Relaxed structures from a DFT study of Zn on Ga's site at the Ga core of the 30° Shockley partial in GaP (F-43m)

They can include metastable forms and reference structures, such as a clean host or a free molecule. Learned potentials proposed many of the starting structures, and made any amorphous part.

The defect in the dipole's cell (Ga287P288Zn, charge +1), relaxed in r2SCAN:
576
Lattice="20.6184 -18.908 0.9328 19.5518 18.908 -0.8187 0 0 15.4207" pbc="T T T"
P 12.015 9.04 -0.342
Ga 27.622 9.828 -0.272
P 16.534 5.895 -0.172
Ga 25.439 6.677 -0.19
P 18.739 9.033 -0.157
P 25.411 9.032 -0.198
Ga 14.26 9.819 -0.225
Ga 20.966 9.816 -0.151
P 14.284 12.186 -0.205
P 21.073 2.742 -0.056
Ga 16.599 3.539 -0.106
Ga 23.287 3.531 -0.079
P 23.225 5.888 -0.137
Ga 18.764 6.675 -0.14
P 20.967 12.175 -0.122
Ga 16.526 12.968 -0.132
Ga 23.188 12.959 -0.147
P 16.586 15.332 -0.052
P 23.21 15.319 -0.078
Ga 18.83 16.132 -0.026
P 12.473 -0.443 0.141
P 18.975 -0.398 0.073
Ga 14.628 0.396 0.056
Ga 21.191 0.385 0.063
Ga 25.838 -2.753 0.247
Ga 12.494 -2.808 0.277
P 28.17 -6.678 0.394
Ga 10.316 -6.057 0.448
P 30.434 -3.456 0.401
Ga 30.408 -5.846 0.486
P 10.346 -3.743 0.454
P 8.071 -6.739 0.571
Ga 5.862 -2.79 0.684
Ga 32.718 -2.742 0.781
P 5.905 -0.413 0.819
Ga 3.757 0.423 0.921
P 32.961 -0.403 1.087
P 39.633 -0.407 1.055
Ga 37.429 0.397 1.107
P 4.059 2.771 1.149
Ga 6.329 3.539 1.216
P 6.385 5.901 1.318
Ga 33.188 3.644 1.4
Zn 30.985 0.631 1.52
P 33.217 5.982 1.459
Ga 8.639 6.655 1.501
P 9.213 -0.603 1.613
P 10.987 2.695 1.625
P 30.996 2.907 1.594
Ga 28.765 6.725 1.619
P 28.747 9.071 1.637
Ga 10.893 9.849 1.561
Ga 13.214 3.528 1.735
P 13.162 5.889 1.66
P 26.562 5.909 1.732
Ga 15.401 6.675 1.74
P 15.385 9.037 1.716
Ga 24.299 9.813 1.737
P 17.725 2.746 1.846
Ga 26.606 3.552 1.775
P 19.884 5.889 1.796
Ga 22.107 6.672 1.788
P 22.079 9.03 1.773
Ga 17.621 9.818 1.767
P 17.636 12.181 1.796
P 24.294 12.169 1.762
Ga 19.867 12.967 1.816
P 24.408 2.745 1.854
Ga 19.948 3.531 1.857
P 19.917 15.329 1.892
Ga 22.144 16.129 1.877
P 15.653 -0.4 2.036
P 22.341 -0.403 1.993
P 29.004 -0.384 2.001
Ga 11.305 0.372 1.994
Ga 17.864 0.392 1.998
Ga 24.555 0.388 1.966
P 18.014 -16.141 2.105
Ga 20.239 -15.343 2.079
P 20.241 -3.541 2.113
Ga 15.78 -2.758 2.134
Ga 22.465 -2.76 2.119
P 20.298 -12.982 2.157
Ga 15.881 -12.164 2.208
Ga 22.53 -12.198 2.171
P 15.876 -9.813 2.238
P 22.552 -9.835 2.201
Ga 24.788 -9.056 2.247
Ga 18.097 -9.035 2.199
P 18.073 -6.679 2.186
P 24.781 -6.692 2.225
Ga 20.296 -5.899 2.174
P 13.574 -3.56 2.221
P 26.986 -3.544 2.212
Ga 13.614 -5.919 2.26
Ga 27.018 -5.907 2.295
Ga 9.19 -2.89 2.305
Ga 29.218 -2.721 2.259
P 29.279 -9.872 2.395
Ga 11.42 -9.07 2.367
P 11.406 -6.722 2.396
P 31.529 -6.677 2.448
Ga 6.956 -5.96 2.509
Ga 33.781 -5.924 2.646
P 6.974 -3.609 2.558
Ga 7.213 0.389 2.626
P 33.829 -3.557 2.72
Ga 36.09 -2.777 2.812
P 2.73 -0.41 2.854
Ga 0.534 0.403 2.906
P 36.275 -0.407 3.011
Ga 34.086 0.429 3.021
P 7.5 2.707 3.131
P 34.249 2.788 3.296
Ga 32.104 6.725 3.411
Ga 9.78 3.441 3.478
Ga 29.867 3.653 3.508
P 9.775 5.831 3.461
P 29.874 5.986 3.544
P 12.015 9.037 3.515
Ga 12.013 6.657 3.563
Ga 14.257 9.822 3.632
Ga 27.631 9.837 3.576
P 14.352 2.74 3.705
P 27.71 2.778 3.717
P 16.529 5.888 3.684
P 23.229 5.892 3.715
Ga 18.761 6.671 3.716
Ga 25.442 6.686 3.662
P 18.74 9.032 3.697
P 25.416 9.042 3.655
Ga 20.969 9.817 3.704
P 14.277 12.192 3.653
P 20.979 12.18 3.732
Ga 16.519 12.969 3.723
Ga 23.204 12.969 3.706
P 21.076 2.744 3.794
Ga 16.589 3.528 3.753
Ga 23.286 3.534 3.771
P 16.571 15.333 3.803
P 23.256 15.333 3.773
Ga 18.812 16.129 3.829
P 19.008 -0.402 3.917
P 25.648 -0.406 3.935
Ga 14.477 0.391 3.934
Ga 21.213 0.387 3.902
Ga 27.831 0.425 3.85
P 21.334 -16.139 4.001
Ga 16.919 -15.336 4.048
Ga 23.573 -15.342 4.016
Ga 19.117 -2.759 4.03
P 12.233 -0.418 4.039
P 16.965 -12.975 4.123
P 23.641 -12.983 4.102
Ga 19.19 -12.19 4.093
P 19.202 -9.829 4.124
Ga 21.431 -9.047 4.125
P 21.415 -6.686 4.11
Ga 16.956 -5.905 4.115
Ga 23.647 -5.909 4.137
P 16.904 -3.548 4.058
P 23.597 -3.547 4.07
Ga 12.441 -2.771 4.136
Ga 25.829 -2.764 4.104
Ga 25.884 -12.206 4.168
P 25.914 -9.839 4.189
Ga 14.761 -9.048 4.178
P 14.74 -6.695 4.172
P 12.547 -9.843 4.262
Ga 28.157 -9.06 4.297
P 28.165 -6.681 4.251
Ga 10.261 -5.899 4.311
Ga 30.406 -5.867 4.345
P 10.223 -3.509 4.324
P 30.419 -3.477 4.259
P 8.062 -6.718 4.423
Ga 5.936 -2.791 4.533
Ga 32.69 -2.768 4.641
P 6.186 -0.424 4.628
Ga 3.939 0.395 4.743
P 39.562 -0.408 4.913
P 32.944 -0.395 4.958
Ga 37.362 0.405 4.967
P 4.09 2.757 4.994
Ga 6.348 3.528 5.056
P 6.395 5.894 5.162
Ga 33.211 3.626 5.263
P 33.206 5.966 5.326
Ga 8.644 6.655 5.35
Ga 30.955 0.639 5.414
Ga 10.895 9.848 5.418
P 10.945 2.67 5.505
P 30.978 2.923 5.457
P 13.151 5.872 5.52
Ga 28.753 6.735 5.484
P 28.744 9.078 5.489
Ga 13.195 3.504 5.6
Ga 26.589 3.559 5.64
P 19.887 5.887 5.65
P 26.553 5.913 5.588
Ga 15.394 6.665 5.595
Ga 22.108 6.67 5.642
P 15.383 9.03 5.568
P 22.078 9.027 5.628
Ga 17.62 9.815 5.62
Ga 24.297 9.808 5.593
P 17.637 12.178 5.645
P 24.289 12.163 5.623
P 17.731 2.746 5.697
P 24.394 2.746 5.709
Ga 19.952 3.53 5.711
Ga 19.869 12.967 5.665
P 19.922 15.33 5.734
Ga 22.15 16.134 5.715
P 15.675 -0.405 5.833
P 28.964 -0.395 5.842
Ga 17.879 0.391 5.819
Ga 24.506 0.389 5.834
Ga 20.228 -15.34 5.936
P 22.307 -0.408 5.854
P 17.997 -16.138 5.964
P 20.292 -12.98 6.014
Ga 22.524 -12.192 6.028
P 18.067 -6.684 6.047
Ga 20.291 -5.904 6.032
P 13.577 -3.566 6.042
P 20.233 -3.546 5.973
Ga 15.782 -2.763 5.973
Ga 22.455 -2.765 5.977
Ga 11.179 0.363 6.044
Ga 15.875 -12.174 6.068
P 15.869 -9.821 6.1
P 22.55 -9.831 6.057
Ga 24.787 -9.054 6.105
Ga 18.092 -9.041 6.057
P 24.782 -6.689 6.082
Ga 13.618 -5.923 6.1
P 26.986 -3.535 6.073
Ga 29.232 -2.754 6.137
P 29.281 -9.873 6.249
Ga 11.419 -9.075 6.189
P 11.408 -6.728 6.187
Ga 27.02 -5.906 6.155
P 31.529 -6.678 6.309
Ga 6.951 -5.971 6.375
Ga 9.159 -2.888 6.373
Ga 33.777 -5.912 6.505
P 6.951 -3.625 6.451
P 33.814 -3.538 6.588
P 2.756 -0.402 6.639
Ga 36.081 -2.772 6.67
Ga 0.551 0.404 6.706
Ga 7.085 0.408 6.679
P 36.231 -0.401 6.879
Ga 34.032 0.438 6.995
P 7.463 2.736 7.008
P 9.158 -0.596 7.059
P 34.235 2.794 7.179
Ga 9.758 3.461 7.347
P 9.767 5.843 7.318
Ga 32.091 6.738 7.277
Ga 29.854 3.637 7.434
P 29.867 5.978 7.394
Ga 12.011 6.661 7.42
P 12.016 9.039 7.37
Ga 27.621 9.828 7.432
P 16.535 5.894 7.537
Ga 25.436 6.678 7.525
P 25.41 9.033 7.512
Ga 14.259 9.822 7.482
P 14.283 12.191 7.5
P 14.376 2.74 7.558
P 27.691 2.778 7.568
Ga 16.601 3.538 7.605
Ga 23.283 3.531 7.635
P 23.222 5.888 7.573
Ga 18.766 6.673 7.57
P 18.74 9.032 7.552
Ga 20.967 9.814 7.559
P 20.968 12.174 7.587
Ga 16.527 12.969 7.573
Ga 23.189 12.958 7.562
P 16.587 15.333 7.647
P 23.211 15.318 7.63
Ga 27.806 0.429 7.731
P 21.07 2.741 7.654
Ga 18.83 16.133 7.677
P 21.34 -16.14 7.844
P 18.97 -0.401 7.78
P 25.626 -0.405 7.768
Ga 14.63 0.395 7.767
Ga 21.185 0.384 7.768
Ga 16.911 -15.338 7.912
Ga 23.581 -15.345 7.858
P 23.644 -12.985 7.948
P 23.592 -3.55 7.924
P 16.887 -3.543 7.915
Ga 19.104 -2.758 7.887
P 12.474 -0.443 7.852
P 16.961 -12.978 7.982
Ga 19.187 -12.192 7.951
Ga 25.889 -12.215 8.017
P 19.202 -9.832 7.98
P 25.916 -9.845 8.042
Ga 14.75 -9.043 8.036
Ga 21.43 -9.05 7.982
P 14.725 -6.687 8.03
P 21.414 -6.69 7.966
Ga 16.945 -5.902 7.973
Ga 23.645 -5.911 7.994
Ga 12.495 -2.808 7.987
Ga 25.819 -2.761 7.965
P 12.527 -9.818 8.118
P 28.166 -6.682 8.109
P 30.426 -3.471 8.131
Ga 28.158 -9.062 8.152
Ga 10.316 -6.058 8.158
Ga 30.406 -5.861 8.204
P 10.347 -3.744 8.164
P 8.07 -6.739 8.277
Ga 5.863 -2.791 8.393
Ga 32.695 -2.707 8.521
P 5.907 -0.414 8.525
Ga 3.759 0.423 8.626
P 39.623 -0.405 8.745
Ga 37.417 0.401 8.796
P 32.845 -0.35 8.889
P 4.06 2.771 8.858
Ga 6.331 3.539 8.926
P 6.386 5.901 9.028
Ga 33.162 3.616 9.144
P 33.201 5.961 9.181
Ga 8.64 6.656 9.212
P 9.214 -0.603 9.323
P 10.987 2.694 9.336
P 30.951 2.893 9.329
Ga 28.75 6.744 9.336
P 28.742 9.084 9.344
Ga 10.895 9.849 9.274
Ga 13.216 3.527 9.446
P 13.163 5.889 9.371
P 26.556 5.908 9.446
Ga 15.402 6.674 9.449
P 15.386 9.037 9.422
Ga 24.299 9.813 9.449
Ga 26.603 3.549 9.519
P 19.885 5.888 9.508
Ga 22.107 6.671 9.501
P 22.079 9.03 9.484
Ga 17.622 9.819 9.476
P 17.637 12.181 9.502
P 24.294 12.17 9.473
Ga 19.867 12.968 9.523
P 28.881 -0.396 9.648
P 17.727 2.746 9.557
P 24.401 2.746 9.569
Ga 19.95 3.53 9.571
P 19.917 15.33 9.597
Ga 22.144 16.129 9.584
P 15.656 -0.4 9.748
P 22.316 -0.407 9.705
Ga 11.306 0.372 9.705
Ga 17.868 0.391 9.71
Ga 24.519 0.388 9.69
P 18.009 -16.142 9.814
Ga 20.236 -15.344 9.786
P 20.233 -3.546 9.824
Ga 15.781 -2.758 9.845
Ga 22.456 -2.764 9.833
P 20.296 -12.984 9.867
Ga 15.867 -12.176 9.925
Ga 22.529 -12.199 9.881
P 22.55 -9.837 9.912
Ga 18.091 -9.042 9.91
P 18.068 -6.685 9.897
P 24.777 -6.695 9.936
Ga 20.291 -5.904 9.885
P 13.575 -3.56 9.931
P 26.97 -3.544 9.927
P 15.869 -9.822 9.95
Ga 24.786 -9.058 9.959
Ga 13.614 -5.918 9.971
Ga 27.012 -5.908 10.01
Ga 9.19 -2.89 10.015
Ga 29.199 -2.723 9.977
Ga 30.933 0.633 9.959
P 29.28 -9.871 10.106
Ga 11.419 -9.069 10.08
P 11.405 -6.721 10.106
P 31.535 -6.677 10.162
Ga 6.956 -5.96 10.218
P 6.973 -3.609 10.268
Ga 7.211 0.389 10.336
Ga 33.786 -5.917 10.352
P 33.84 -3.551 10.426
Ga 36.106 -2.779 10.518
P 2.731 -0.409 10.556
Ga 0.536 0.404 10.602
P 36.333 -0.417 10.709
Ga 34.145 0.373 10.787
P 7.499 2.707 10.842
P 34.251 2.759 11.018
Ga 32.098 6.73 11.131
Ga 9.78 3.441 11.188
P 9.775 5.83 11.171
P 12.016 9.037 11.226
Ga 29.885 3.704 11.274
P 29.86 6.025 11.254
Ga 12.014 6.657 11.274
Ga 14.259 9.819 11.338
Ga 27.629 9.843 11.289
P 14.353 2.74 11.416
P 27.73 2.759 11.43
P 16.529 5.888 11.394
P 23.229 5.891 11.429
Ga 18.761 6.672 11.427
Ga 25.443 6.685 11.38
P 18.74 9.033 11.407
P 25.416 9.042 11.367
Ga 20.968 9.819 11.415
P 14.282 12.186 11.356
P 20.978 12.182 11.442
Ga 16.523 12.966 11.432
Ga 23.203 12.97 11.417
P 21.077 2.743 11.51
Ga 16.59 3.528 11.464
Ga 23.289 3.533 11.491
P 16.581 15.328 11.511
P 23.253 15.335 11.484
Ga 18.819 16.128 11.537
P 19.008 -0.402 11.634
P 25.614 -0.407 11.646
Ga 14.478 0.391 11.645
Ga 21.214 0.387 11.626
Ga 27.806 0.379 11.597
P 21.334 -16.138 11.707
Ga 23.574 -15.341 11.724
Ga 19.117 -2.759 11.743
P 12.234 -0.418 11.749
Ga 16.908 -15.342 11.759
P 16.964 -12.979 11.834
P 23.642 -12.981 11.811
Ga 19.188 -12.192 11.803
P 19.201 -9.831 11.834
Ga 21.429 -9.049 11.836
P 21.412 -6.689 11.821
Ga 16.956 -5.904 11.827
Ga 23.644 -5.911 11.849
P 23.59 -3.552 11.782
P 16.904 -3.547 11.769
Ga 12.442 -2.771 11.846
Ga 25.817 -2.76 11.823
Ga 25.885 -12.203 11.878
P 25.917 -9.836 11.899
Ga 14.762 -9.046 11.891
P 14.74 -6.693 11.883
P 12.548 -9.838 11.974
Ga 28.161 -9.053 12.007
P 28.173 -6.673 11.96
Ga 10.26 -5.897 12.022
P 10.222 -3.508 12.034
P 30.442 -3.449 11.963
P 8.06 -6.714 12.134
Ga 30.413 -5.842 12.051
Ga 5.934 -2.791 12.243
P 6.181 -0.424 12.338
Ga 32.737 -2.739 12.359
Ga 3.933 0.396 12.453
Ga 31.02 0.629 12.453
P 39.595 -0.411 12.617
P 33.078 -0.413 12.734
Ga 37.407 0.404 12.67
P 4.088 2.758 12.704
Ga 6.347 3.528 12.766
P 6.395 5.895 12.872
Ga 33.195 3.617 12.973
P 33.214 5.963 13.034
P 30.998 2.879 13.145
Ga 8.644 6.656 13.059
Ga 10.894 9.854 13.126
P 10.944 2.671 13.215
P 13.151 5.872 13.231
Ga 28.75 6.75 13.2
P 28.742 9.089 13.203
Ga 13.195 3.504 13.31
Ga 26.612 3.544 13.347
P 26.558 5.906 13.3
Ga 15.393 6.666 13.305
P 15.382 9.031 13.278
P 22.078 9.029 13.339
Ga 17.619 9.815 13.332
Ga 24.297 9.81 13.304
P 24.288 12.165 13.334
P 17.731 2.747 13.409
P 24.407 2.746 13.425
Ga 19.952 3.531 13.423
P 19.886 5.889 13.361
Ga 22.108 6.671 13.354
P 17.636 12.179 13.359
Ga 19.868 12.968 13.377
P 19.921 15.331 13.448
Ga 22.149 16.135 13.428
P 15.675 -0.404 13.545
P 29.087 -0.337 13.495
Ga 17.879 0.392 13.533
Ga 20.23 -15.338 13.644
P 22.32 -0.405 13.577
Ga 24.526 0.388 13.564
P 18.005 -16.137 13.669
P 20.297 -12.978 13.722
Ga 22.527 -12.189 13.737
Ga 20.293 -5.902 13.744
P 20.235 -3.544 13.685
Ga 15.782 -2.761 13.685
Ga 22.458 -2.762 13.691
Ga 15.875 -12.172 13.777
P 15.873 -9.818 13.81
P 22.553 -9.828 13.767
Ga 18.094 -9.039 13.768
Ga 24.79 -9.048 13.815
P 18.069 -6.682 13.758
P 24.788 -6.683 13.79
Ga 13.619 -5.921 13.81
P 13.578 -3.564 13.753
P 27.003 -3.522 13.775
Ga 29.241 -2.683 13.817
Ga 11.177 0.363 13.754
Ga 11.419 -9.069 13.899
P 11.408 -6.724 13.897
Ga 27.027 -5.89 13.861
P 29.281 -9.871 13.958
P 31.532 -6.672 14.014
Ga 6.95 -5.971 14.088
Ga 9.158 -2.887 14.084
Ga 33.786 -5.927 14.211
P 6.949 -3.625 14.163
P 33.842 -3.567 14.288
Ga 36.1 -2.774 14.381
P 2.758 -0.402 14.355
Ga 0.553 0.404 14.425
Ga 7.081 0.407 14.39
P 36.324 -0.411 14.589
Ga 34.143 0.418 14.67
P 7.461 2.735 14.719
P 9.156 -0.596 14.77
P 34.257 2.785 14.876
P 9.766 5.843 15.028
Ga 32.096 6.746 14.976
Ga 9.757 3.461 15.057
Ga 29.9 3.63 15.099
P 29.878 5.976 15.093
Ga 12.01 6.662 15.129
P 14.374 2.74 15.269
P 27.729 2.773 15.278
Ga 27.922 0.418 15.422
P 25.704 -0.395 15.482
P 21.34 -16.139 15.556
Ga 16.918 -15.335 15.618
Ga 23.581 -15.345 15.569
P 16.889 -3.54 15.626
P 23.606 -3.542 15.634
Ga 19.106 -2.755 15.599
P 16.971 -12.974 15.689
P 23.645 -12.984 15.658
Ga 19.193 -12.188 15.66
Ga 25.89 -12.213 15.727
P 19.207 -9.828 15.69
Ga 14.753 -9.039 15.744
Ga 21.435 -9.045 15.692
P 14.727 -6.683 15.74
P 21.421 -6.684 15.676
Ga 16.947 -5.899 15.683
Ga 23.652 -5.904 15.702
P 12.53 -9.811 15.826
P 25.917 -9.843 15.752
Ga 28.16 -9.058 15.86
